Computed values

Q: What does transition-state theory on rev-vdW-DF2//r2SCAN+rVV10 give for the reaction [C4H9S]* + Mo(PhEt)2 → [C4H9S]Mo(PhEt)* + PhEt (Mo(PhEt)2 = bis(ethylbenzene)molybdenum) at a full inhibitor layer of butanethiol (bound by BuSH → C4H9S* + ½ H2; 5.6 per nm²) on bare (100) face of TiN (1.78 nm² cell, gas at 10 Pa) (remark: not checked against measurements; from a constrained structure, not a true saddle; its electronic state is in doubt; the reference layer relaxed to a lower form; with estimated vibrations)?
A: The log10 of the rate constant of the reaction from the adsorbed state in s⁻¹ (250 °C) is -48.8.

Q: What does LC-ωPBE-D3(BJ)/SMD//B3LYP-D4 give for Si–N bond cleavage in Si(OH)3-N(SiH3)2 (a silicon nitride cluster model) by HF2⁻ with NH4⁺ in aqueous solution (3 further explicit waters, etchant at 1 mol/L, its parts already together, associative path) (remark: this method missed its lab check)?
A: The Gibbs energy of the reactant complex relative to the separated reactants (25 °C) is 24.2 kJ/mol, the Gibbs energy of the first transition state relative to the separated reactants (Si-F forms and H transfer, 25 °C) is 57.2 kJ/mol, the Gibbs energy of the first intermediate relative to the separated reactants (adduct, 25 °C) is 40.1 kJ/mol, the Gibbs energy of the second transition state relative to the separated reactants (H transfer, 25 °C) is 72.3 kJ/mol, the Gibbs energy of the second intermediate relative to the separated reactants (adduct, 25 °C) is 31.5 kJ/mol and the Gibbs energy of the third transition state relative to the separated reactants (Si-N breaks, 25 °C) is 33.8 kJ/mol.

Task: estimate the HSE06 hybrid DFT result for an O vacancy with added H near the interface of amorphous Al2O3 on bixbyite In2O3(001) (0.0 Å into the bixbyite In2O3 from interface 1) (remark: one site in one model; not checked against measurements).
Answer: binding energy (positive if bound) relative to a free H atom (charge +1 before and after) 3.53 eV and binding energy (positive if bound) relative to a free H atom (Fermi level at the CBM of bixbyite In2O3) 2.88 eV

Q: What does RPBE at r2SCAN's lattice give for the C_i defect in beta-silicon nitride [No. 176] (charge -2, C1 symmetry, atom: the defect's C, with 1 N and 3 Si as neighbours)?
A: The single-atom (Einstein) wavenumber (stiffest axis, with all other atoms held) is 925 cm-1.

Task: estimate the PBE0-D3(BJ)//ωB97X-D3(BJ) result for the reaction CrCl4(g) + e⁻ → CrCl3(g) + Cl⁻(g) (remark: not checked against measurements).
Answer: thermochemical threshold energy at 0 K -1.11 eV

Q: What does r2SCAN meta-GGA give for an O atom (neighbours Ga at 1.91 Å (which has 5 O), Ga at 2.05 Å (4 O), In at 2.10 Å (5 O), In at 2.24 Å (6 O); 2.73 Å from the defect) at an O vacancy holding one H (charge 0; as H on metal; the missing O was bonded to 3 In and 1 Zn; nearest metals In at 1.9 Å, Ga at 1.9 Å, In at 2.5 Å, In at 3.0 Å and Zn at 3.0 Å) in non-crystalline In–Ga–Zn oxide with [In]:[Ga]:[Zn] = 4:1:1 (remark: not checked against measurements; a learned potential made the glass; the structure isn't a minimum in HSE06; it may ionize in a larger cell; this form is never the stable one in HSE06)?
A: The isotropic ¹⁷O hyperfine coupling is -30.6 MHz, the principal ¹⁷O hyperfine value (smallest in size) is -23.3 MHz, the principal ¹⁷O hyperfine value (middle in size) is -23.4 MHz and the principal ¹⁷O hyperfine value (largest in size) is -45.1 MHz.

Q: What does transition-state theory on optB88-vdW//r2SCAN+rVV10 (no better than guessing on published processes) give for the initial uptake of tetrakis(dimethylamido)hafnium after the inhibitor (dimethylamino)trimethylsilane (100 Pa; a full layer wherever it stays) on bare W(110) compared with AlN(0001) terminated on its top Al atoms by NH2 (three sites in four) and NH3 (one site in four) (precursor at 10 Pa) (remark: r2SCAN+rVV10 missed its lab check on sticking probabilities; first steps on ideal surfaces, not a film's selectivity; this approach missed its lab check on selectivity; uptake on W(110) may be too high)?
A: The log10 of the uptake rate on W(110) over that on AlN (150 °C) is -3.9, the log10 of the uptake rate on W(110) over that on AlN (250 °C) is -3.7 and the log10 of the uptake rate on W(110) over that on AlN (350 °C) is -3.4.

Q: What does r2SCAN+rVV10 give for HBr on mono-H-terminated Si(100)-(2×1), both dimer atoms carrying one H each (coverage 0.85 per nm², intact)?
A: The deformation energy of the surface is 0.01 eV, the deformation energy of the adsorbate is 0.00 eV, the interaction energy of the deformed adsorbate and surface is -0.18 eV, the nonlocal dispersion term of the adsorption energy is -0.12 eV, the zero-point energy change on adsorption is 0.02 eV and the highest harmonic wavenumber of the adsorbate is 2455 cm-1.

Q: What does ωB97M-V//ωB97X-D3(BJ) give for dissociative electron capture by gaseous AlCl2 to give AlCl⁻ and atomic chlorine (remark: not checked against measurements)?
A: The thermochemical threshold energy at 0 K is 2.83 eV.

Task: estimate the PBE0-D3(BJ)//ωB97X-D3(BJ) result for the gas-phase dissociative electron attachment e⁻ + Si(nBu)Cl3 → Si(nBu)Cl2 + Cl⁻ (remark: not checked against measurements).
Answer: thermochemical threshold energy at 0 K 1.17 eV

Q: What does r2SCAN meta-GGA give for a Si dangling bond (backed by three Si, a centre of the Pb family) near the interface of SiO2 on Si(001) (model 2) (1.2 Å into the Si from interface 2, total charge 0, reaction: Si-H + H′2 → Si-H′ + HH′) (remark: one path at one site in one model; the same calculation in HSE06 missed its lab check)?
A: The energy of the transition state relative to the neutral passivated site alone and H2 in the gas is 2.79 eV and the energy of the final state relative to the neutral passivated site alone and H2 in the gas is 0.29 eV.

Task: estimate the optB88-vdW//r2SCAN+rVV10 result for the reaction O-[C5H13O2Si]* + HfCl4 → O-HfCl3* + [C5H13O2Si]Cl* at a full inhibitor layer of trimethoxy(propyl)silane (bound by Si(nPr)(OMe)3 + H* → SiC5H13O2* + CH4O; 2.0 per nm²), less one molecule per cell, on amorphous TiO2 with 4.1 OH per nm² (1.46 nm² cell) (remark: not checked against measurements; one patch of a glass that a learned potential made; other bonds change too).
Answer: reaction energy (from the separated reactants to the adsorbed products) -0.67 eV

Task: estimate the HSE06 hybrid DFT result for fluorine substituting for oxygen in amorphous indium gallium zinc oxide (In:Ga:Zn = 1:2:1) (mean over sites, Fermi level at the conduction band minimum, against ½F2 and ½O2) (remark: a learned potential made the glass; not checked against measurements).
Answer: formation energy (charge +1) -0.76 eV

Task: estimate the LDA on r2SCAN+rVV10 geometries result for an orthorhombic (Pca2_1) ZrO2(001) ferroelectric capacitor with Pt(111) electrodes at zero bias (8 cation planes thick, fcc Pt strained to fit the film, abrupt single-domain model, polarization counted from cubic fluorite) (remark: not checked against measurements; the electrode is strained by up to 5.3%; an electrode reconstructed).
Answer: out-of-plane electric field in the film (negative if it opposes the polarization) 0.5 MV/cm

Q: What does r2SCAN+rVV10 give for C2H6 on the pristine bixbyite Y2O3 (111) surface (coverage 0.52 per nm², intact)?
A: The net Bader charge on the adsorbate is -0.03 e and the vacuum level shift on adsorption is -0.17 eV.

Q: What does r2SCAN+rVV10 give for the reaction Hf(NMe2)4 → C8H23HfN4* + H* (by C-H scission, on the surface's metal atoms; Hf(NMe2)4 = tetrakis(dimethylamido)hafnium) on W(110)-(2×1)-O (0.5 ML, threefold hollow sites) (1.13 nm² cell)?
A: The Bader charge of the reacting C atom at the transition state is 0.52 e and the Bader charge of the reacting H atom at the transition state is -0.21 e.

Q: What does HSE06 hybrid DFT give for an N vacancy in the near-interface region of Si3N4 on polar-face GaN (3.3 Å into the GaN from interface 2, the N face, (000-1), of GaN against Si3N4, at a site bonded to 4 Ga) (remark: one site in one model; this method missed its lab check)?
A: The mass-weighted displacement ΔQ between the charge states (+3/+1) is 7.3 amu^½ Å.

Task: estimate the r2SCAN+rVV10 result for the reaction [C2H2N3]* + Ru(EtCp)2 → EtCp* + [C2H2N3]Ru(EtCp) (Ru(EtCp)2 = bis(ethylcyclopentadienyl)ruthenium) at a full inhibitor layer of 1,2,4-triazole (bound by triazole + OH* → C2H2N3* + H2O; 3.4 per nm²) on amorphous SiO2 with 4.1 OH per 100 Å² of surface (1.45 nm² cell) (remark: not checked against measurements; one patch of a glass that a learned potential made; the slab has a lower form).
Answer: reaction energy (from the separated reactants to the separated products) 2.43 eV

Task: estimate the transition-state theory on HSE06-D3(BJ)//r2SCAN+rVV10 result for the reaction SiH4(g) + Cl* → H* + SiH3Cl(g) (exchange with a surface group; the two bonds swap partners) at a surface Si atom on strained Si0.5Ge0.5(001)-(2×1):Cl, lattice-matched in plane to Si (strain −2.0%) (2.36 nm² cell) (remark: not checked against measurements; one random arrangement of the alloy).
Answer: log10 of the rate of crossing the barrier in s⁻¹ (from the gas at 1 Torr, per free site, 400 °C) -7.2, log10 of the rate of crossing the barrier in s⁻¹ (from the gas at 1 Torr, per free site, 600 °C) -4.8, log10 of the rate of crossing the barrier in s⁻¹ (from the gas at 1 Torr, per free site, 800 °C) -3.3 and log10 of the rate of crossing the barrier in s⁻¹ (from the gas at 1 Torr, per free site, 1000 °C) -2.2

Task: estimate the PBEsol (partly with r2SCAN force constants) + T-matrix and Boltzmann transport result for the Cr_i defect in cubic diamond (carbon) (neutral, 1e20 defects/cm³) (remark: the same calculation in r2SCAN missed its lab check; from a small supercell, whose images affect the defect strongly; rough, as a distortion around the defect is nearly unstable).
Answer: mean phonon-defect scattering rate (4 THz) 1000 ns⁻¹, mean phonon-defect scattering rate (6 THz) 160 ns⁻¹, mean phonon-defect scattering rate (8 THz) 300 ns⁻¹, mean phonon-defect scattering rate (12 THz) 320 ns⁻¹, mean phonon-defect scattering rate (16 THz) 230 ns⁻¹ and mean phonon-defect scattering rate (24 THz) 200 ns⁻¹

Q: What does r2SCAN+rVV10 give for the reaction HfCl4 → HfCl3* + Cl* at a full inhibitor layer of (dimethylamino)trimethylsilane (bound by SiMe3(NMe2) → SiC5H14N* + ½ H2; 1.9 per nm²) on clean Ru(0001) (1.57 nm² cell) (remark: not checked against measurements; the inhibitors move aside, over an unknown barrier; the top may be a constrained point on the way into the layer)?
A: The transition-state energy (relative to the separated reactants) is 0.06 eV and the shift of the transition-state energy by the inhibitor (inhibited less uninhibited surface, each at its best site) is 2.88 eV.

Q: What does r2SCAN meta-GGA give for the H_i-F_i associate in bixbyite indium sesquioxide [No. 206] (charge 0, C1 symmetry, local vibrational mode: the highest of 6, mainly a stretch of O-H)?
A: The share of the mode's kinetic energy (on the defect's H) is 0.94, the share of the mode's kinetic energy (on an O 0.98 Å from the defect's H) is 0.06 and the angle of the motion from a ⟨111⟩ direction (for the defect's H) is 9 degrees.

Q: What does HSE06 on r2SCAN geometries give for bulk SiGe (F-43m) in which 3.7% of the germanium sites are occupied by gallium (impurity density 8.7×10²⁰ cm⁻³) (ordered alloy, periodic array of neutral dopants, at the undoped r2SCAN lattice, no spin-orbit coupling) (remark: this method missed its lab check)?
A: The optical effective mass of the holes is 0.325 m_e and the unscreened plasma energy is 1.92 eV.

Q: What does r2SCAN ΔSCF give for a Zn atom (with a share of the trapped electrons; neighbours O at 2.02, 2.03 and 2.22 Å; nearest metal Zn at 2.36 Å; 3.41 Å from the defect) at interstitial H (charge -1; as a hydroxyl; nearest metals Zn at 2.5 Å, Zn at 2.5 Å, Zn at 2.6 Å, Zn at 2.8 Å and Zn at 3.0 Å) in non-crystalline In–Ga–Zn oxide with [In]:[Ga]:[Zn] = 1:3:6 (remark: not checked against measurements; a learned potential made the glass; it may ionize in a larger cell; metals trap two of the electrons, and in HSE06 such forms are almost never as stable as charge +1; without the cell's charged background, about 0.2 eV higher per unit of positive charge)?
A: The core-level Zn 2p binding-energy shift (relative to its element's mean in the defect-free film) is -0.68 eV.

Q: What does ωB97X-D3(BJ) give for the post-reaction complex in the gas-phase reaction of MoF6 with Si(NH2)3 to give MoF5 and SiF(NH2)3 (doublet; second reactant: a molecular model of a K centre, which is a threefold Si with an unpaired electron; surface modeled: silicon nitride)?
A: The entropy at 298 K and 1 bar relative to the separated reactants is -159.6 J/(mol K), the Mo-N distance (additional bond between the two reactants) is 2.24 Å, the Mo-N Mayer bond order (additional bond between the two reactants) is 0.53, the total Hirshfeld charge on the first reactant's atoms is -0.43 e and the net spin population on the first reactant's atoms is 0.98.

Q: What does PBE0-D3(BJ)//ωB97X-D3(BJ) give for the gas-phase ion-pair formation e⁻ + ZnMe(SH) → Zn(SH)⁻ + CH3⁺ + e⁻ (remark: not checked against measurements)?
A: The thermochemical threshold energy at 0 K is 11.35 eV.

Q: What does r2SCAN meta-GGA give for Hf0.5Zr0.5O2 (polar orthorhombic Pca2₁) doped with Gd on 6.25% of the cation sublattice and charge-balanced by vacancies on 1.56% of O sites ((111) film at -2% biaxial strain, one quasi-random Hf15Zr15Gd2O63 cell) (remark: not checked against measurements)?
A: The mean static permittivity (at fixed strain) is 22.9, the static permittivity normal to the film (at fixed strain) is 23.8, the mean optical permittivity is 4.82, the static permittivity along the long axis a (at fixed strain) is 19.7, the static permittivity along b (at fixed strain) is 23.8 and the static permittivity along the polar axis c (at fixed strain) is 25.1.

Task: estimate the rev-vdW-DF2//PBE0-D3(BJ) result for the gas-phase reaction CH3NHCH2CH2N(CH3)CH3 → CH3NHCHCH2 + HN(CH3)2 (remark: not checked against measurements).
Answer: reaction enthalpy at 298 K 39.1 kJ/mol

Q: What does r2SCAN+rVV10//rev-vdW-DF2 give for the formation of surface-bound Al(N(CH3)2)Cl and N(CH3)2 species from adsorbed Al(N(CH3)2)2Cl on the (110) face of NiAl terminated by aluminum and nickel (remark: this method puts whole depositions too far uphill)?
A: The reaction energy (each species adsorbed separately) is 0.58 eV.

Task: estimate the HSE06 ΔSCF result for an O atom (bonded to 2 Si at 1.61 to 1.63 Å with an angle of 166°; 1.6 Å from the defect's centre; 0.4 Å into the amorphous SiO2 from the interface) at a Si dangling bond (backed by two Si and one O) (charge 0; spin moment 1 μB; 0.8 Å into the Si0.75Ge0.25 from the interface) in a stack of SiO2 on Si0.75Ge0.25(001) biaxially strained to the Si lattice constant (remark: atoms' shifts narrowly missed their lab check; one small model of the interface; the alloy is an ordered stand-in; the mean of any spin-split line).
Answer: core-level O 1s binding-energy shift (relative to the same atom without the defect) -0.04 eV

Task: estimate the DFT (PBEsol) result for Cu2 cluster on Ir(111) (unreacted with the surface) (remark: the same calculation in r2SCAN+rVV10 missed its lab check).
Answer: energy of the heaped or upright form less the flat-lying form 2.24 eV

Task: estimate the r2SCAN+rVV10//rev-vdW-DF2 result for the reaction SiH3SiH2SiH2* → SiH2SiH2* + SiH3* on Si-terminated CoSi2(111) (remark: not checked against measurements; a pose with a barely broken bond is lower; a bond is so stretched that an adsorbate may be little more than its pieces).
Answer: reaction energy (each species adsorbed separately) -1.75 eV